When a Zn atom (with a share of the trapped electrons; neighbours O at 1.94 and 1.99 Å; nearest metal Ga at 2.46 Å; 3.83 Å from the defect) at interstitial H (charge -1; as a hydroxyl; nearest metals Zn at 2.7 Å, In at 2.7 Å, Ga at 3.0 Å, Ga at 3.1 Å and In at 3.2 Å) in amorphous InGaZnO4 of low density (5.24 g/cm³) is calculated with r2SCAN ΔSCF (remark: not checked against measurements; a learned potential made the glass; metals trap two of the electrons, and in HSE06 such forms are almost never as stable as charge +1; includes a lasting rearrangement of the glass; without the cell's charged background, about 0.2 eV higher per unit of positive charge), the core-electron binding energy shift ΔCEBE of Zn 2p from the Zn mean in the defect-free film is 0.64 eV.